Calculated properties

Task: estimate the DFT-PBEsol result for trigonal Ga<sub>2</sub>Al<sub>2</sub>SbAs<sub>3</sub> [P3m1].
Answer: crystallographic density D<sub>x</sub> 4.624 g/cm³, mean NN distance 2.481 Å, length of lattice vector a 4.082 Å, c lattice constant 13.44 Å, average distance d<sub>avg</sub> from Sb to the 4 nearest atoms 2.596 Å and average distance d<sub>avg</sub> from As to the 4 nearest atoms 2.479 Å

Q: What does DFT-r2SCAN give for cubic ordered Zn<sub>0.75</sub>Cd<sub>0.25</sub>O [Pm-3m]?
A: The crystallographic density D<sub>x</sub> is 7.223 g/cm³, the mean NN distance is 2.204 Å, the length of lattice vector a is 4.408 Å, the average distance d<sub>avg</sub> from Cd to the 6 nearest atoms is 2.204 Å and the average distance d<sub>avg</sub> from Zn to the 6 nearest atoms is 2.204 Å.